[r2SCAN+rVV10] clean (111) surface of copper, HCOOH adsorbed, supercell area of 0.88 nm²: minimum O(molecule)–Cu(surface) distance = 2.12 Å, sum of the Bader net atomic charges over the adsorbed molecule = -0.05 e